Simulation summary

Crystal, Space group, Functional, Mean distance from the Li site to its 2 nearest neighbours [Å]
RbKLiAs, #11, HSE06, 2.476
Li2N2C2SO, #6, rev-vdW-DF2, 2.028
K7Li5Sb4O16, #3, PBEsol, 2.037